* MnZnSe$_{2}$ (manganese zinc selenide) in P3m1: DFT-PBEsol unit-cell parameter a 4.045 angstrom, unit-cell edge length c 6.644 angstrom, density 4.909 g cm⁻³, mean nearest-neighbor separation 2.465 angstrom; vs observed: Zn0.5Mn0.5Se (alloy, wurtzite, P63mc): density 4.7869 g/cm³ (X-ray density, X-ray diffraction)
* Zn$_{2}$HfZrO$_{6}$ (zinc hafnium zirconium oxide) in P4/mmm: DFT-PBE average volume per atom 13.8 Å^3/atom
* SiSn in P-3m1: DFT-PBE unit-cell parameter a 4.209 angstrom, unit-cell edge length c 7.183 angstrom, density 4.424 g cm⁻³, mean nearest-neighbor separation 2.567 angstrom
* NiO (nickel oxide) in F$\bar{4}$3m, in the ZnO lattice: DFT-r2SCAN magnetic moment 1.00 μB per atom